Calculated properties

| formula | space group | system | method | result |
|---|---|---|---|---|
| iodine monobromide | #14 | at 2 GPa | rVV10 | largest I–ligand distance in the first coordination shell 2.982 Å; change in cell volume -9.658 % |
| Br2 I2 Mo1 O1 | #12 | -0.75% biaxial strain in the (001) plane | r²SCAN+rVV10 | largest I–ligand distance in the first coordination shell 2.716 Å; strain perpendicular to the (001) plane 0.328 % |